## Zr(NEt2)4 adsorbed on hydroxylated α-Al2O3(0001), with 15.3 bridging OH per nm², associative (non-dissociative) adsorption at 0.73 nm⁻²
HSE06-D3//r²SCAN+rVV10 results
remark: not checked against measurements
adsorbate binding energy Eb (more negative = stronger binding): -1.31 eV

## SiH3F adsorbed on Ni-terminated δ-Ni2Si(100) (axes b < a < c)
optB88-vdW//rev-vdW-DF2 results
remark: the same calculation in rev-vdW-DF2 missed its lab check
adsorption energy ΔE_ads (exothermic negative): -1.65 eV
formation energy referenced to gas-phase HF, SiH4 and H2: -2.81 eV

## SOCl2 adsorbed on hydroxylated anatase TiO2(001), with 4.7 terminal OH per nm², coverage 0.78 per nm², intact
rev-vdW-DF2//r²SCAN+rVV10 results
remark: not checked against measurements; the real surface's reconstruction is left out
adsorbate binding energy Eb (more negative = stronger binding): -0.45 eV

## SnCl4 adsorbed on amorphous HfO2 with 6.7 OH per nm², coverage 0.84 per nm², intact
RPBE-D3//r²SCAN+rVV10 results
remark: not checked against measurements; one small patch, and a learned potential made the glass
adsorbate binding energy Eb (more negative = stronger binding): -1.56 eV

## SiMe4 adsorbed on bare β-Ga2O3(010), associative (non-dissociative) adsorption at 0.73 nm⁻²
r²SCAN+rVV10 results
remark: not checked against measurements; the surface is metastable, as it has a lower form
adsorbate binding energy Eb (more negative = stronger binding): -0.90 eV

## HCOOH adsorbed on germanium (100)-(2×1) terminated with one H per dimer atom, associative (non-dissociative) adsorption at 0.78 nm⁻²
rev-vdW-DF2//r²SCAN+rVV10 results
remark: not checked against measurements
adsorbate binding energy Eb (more negative = stronger binding): -0.29 eV

## CO adsorbed on Ir(111) precovered with 9.7 O per nm², 1.03 nm² cell
optB88-vdW//rev-vdW-DF2 results
remark: the same calculation in rev-vdW-DF2 missed its lab check on clean surfaces; the layer rearranges into a higher form than its reference, and a lower one may exist; the search may have missed a lower arrangement of the layer
adsorption energy ΔE_ads (exothermic negative): -1.48 eV
adsorption energy difference from the bare surface (positive if weaker): 0.66 eV

## aniline adsorbed on Si(100)-(2×1), with one Cl on each dimer atom, coverage 0.85 per nm², intact
RPBE-D3//r²SCAN+rVV10 results
remark: not checked against measurements
adsorbate binding energy Eb (more negative = stronger binding): -0.36 eV

## InMe3 adsorbed on hydroxylated wurtzite ZnO(10-10), with 3.0 terminal OH, 3.0 bridging OH and 3.0 H2O per nm², associative (non-dissociative) adsorption at 0.75 nm⁻²
r²SCAN+rVV10 results
remark: not checked against measurements; a bond of the surface opens
adsorbate binding energy Eb (more negative = stronger binding): -1.07 eV

## iPrOH adsorbed on bare InP(110), associative (non-dissociative) adsorption at 0.68 nm⁻²
r²SCAN+rVV10 results
remark: this method missed its lab check
adsorbate binding energy Eb (more negative = stronger binding): -1.15 eV

## MeSO3H adsorbed on bare W(110), associative (non-dissociative) adsorption at 0.88 nm⁻²
rev-vdW-DF2 results
remark: the same calculation in r2SCAN+rVV10 missed its lab check; at best metastable, as a reacted form is lower in r2SCAN+rVV10
adsorbate binding energy Eb (more negative = stronger binding): -1.01 eV

## adsorbed BF3 on the Si0.5Ge0.5(100)-2×1 surface with singly H-terminated dimers (one H per dimer atom), associative (non-dissociative) adsorption at 0.82 nm⁻²
RPBE-D3//r²SCAN+rVV10 results
remark: not checked against measurements; one random arrangement of the alloy
adsorbate binding energy Eb (more negative = stronger binding): -0.15 eV

## acetic acid adsorbed on α-cristobalite SiO2(101) with 4.9 single silanols per nm², associative (non-dissociative) adsorption at 0.61 nm⁻²
RPBE-D3//r²SCAN+rVV10 results
remark: the same calculation in r2SCAN+rVV10 missed its lab check
adsorbate binding energy Eb (more negative = stronger binding): -0.72 eV

## CH3 adsorbed on Al-terminated θ-CuAl2(001) precovered with 8.2 CH3 per nm², lateral cell area: 1.46 nm²
r²SCAN+rVV10//rev-vdW-DF2 results
remark: the same calculation in rev-vdW-DF2 missed its lab check on clean surfaces; the surface itself rearranges; the layer rearranges into a higher form than its reference, and a lower one may exist
adsorption energy ΔE_ads (exothermic negative): -1.17 eV
adsorption energy difference from the bare surface (positive if weaker): 0.94 eV

## SiH2I2 precursor or reactant on a fluorinated monoclinic ZrO2(-111) surface with 18.0 fluorine atoms per nm², associative (non-dissociative) adsorption at 0.75 nm⁻²
r²SCAN+rVV10 results
remark: not checked against measurements; the surface is metastable, as it has a lower form
adsorbate binding energy Eb (more negative = stronger binding): -0.53 eV

## CH2NH adsorbed on Mo(110)
optB88-vdW//rev-vdW-DF2 results
remark: the same calculation in rev-vdW-DF2 missed its lab check
adsorption energy ΔE_ads (exothermic negative): -2.56 eV
formation energy referenced to gas-phase CH4, NH3 and H2: -0.22 eV

## Si(nPr)Cl3 adsorbed on amorphous Si3N4 with 4.3 NH2 and 4.3 NH per nm², associative (non-dissociative) adsorption at 0.86 nm⁻²
r²SCAN+rVV10 results
remark: not checked against measurements; one small patch, and a learned potential made the glass; the surface is metastable, as it has a lower form
adsorbate binding energy Eb (more negative = stronger binding): -0.67 eV

## NH3 on substrate-free monolayer h-BN, associative (non-dissociative) adsorption at 0.74 nm⁻²
CCSD(T)-corrected RPA+rSE//r²SCAN+rVV10 results
remark: not checked against measurements
adsorbate binding energy Eb (more negative = stronger binding): -0.12 eV

## SiH4* on Si-terminated tetragonal MoSi2(112) with O* preadsorbed at 12.1 nm⁻², lateral cell area: 1.24 nm²
rev-vdW-DF2 results
remark: this method missed its lab check on clean surfaces; the surface itself rearranges; the layer has a lower arrangement that the search missed; may include a further rebuilding of the surface
adsorption energy ΔE_ads (exothermic negative): -0.42 eV

## CF4 on the fully Si–H terminated 4H-SiC(0001) surface, associative (non-dissociative) adsorption at 1.02 nm⁻²
RPBE-D3//r²SCAN+rVV10 results
remark: not checked against measurements
adsorbate binding energy Eb (more negative = stronger binding): -0.10 eV

## adsorbed PtF3 on the Si-terminated (011) facet of PtSi (axes chosen so that b < a < c)
RPBE//rev-vdW-DF2 results
remark: the same calculation in rev-vdW-DF2 missed its lab check; some starts fell apart, so it may be short-lived
adsorption energy ΔE_ads (exothermic negative): -4.35 eV
E_f [reference phases: Pt(s), HF(g), H2(g)]: 0.80 eV

## H2(ads) on O-precovered Ru(0001) with an O areal density of 11.8 × 10^14 cm⁻², lateral cell area: 1.02 nm²
optB88-vdW//rev-vdW-DF2 results
remark: the same calculation in rev-vdW-DF2 missed its lab check on clean surfaces; a stray imaginary mode, so a lower structure may lie near
adsorption energy ΔE_ads (exothermic negative): -0.10 eV

## MoF6/m-WO3(001) (clean surface), associative (non-dissociative) adsorption at 0.92 nm⁻²
RPBE-D3//r²SCAN+rVV10 results
remark: not checked against measurements
adsorbate binding energy Eb (more negative = stronger binding): -0.51 eV

## CH3(ads) on NiSi2(111) with Si termination
rev-vdW-DF2 results
remark: this method missed its lab check
adsorption energy ΔE_ads (exothermic negative): -2.70 eV
reaction energy of formation from gaseous CH4 and gaseous H2: -0.24 eV